DFT results

At the HSE06 level, Nb4 O13 Ra3 in C2/c shows a computed band-gap energy of 5.54 eV.
According to r²SCAN+rVV10, a neutral Cd-site vacancy (VCd) in Cd1 Te3 Zn2 in Imm2 (cadmium chemical potential at its upper limit) has a defect formation enthalpy ΔHf of 2.49 eV.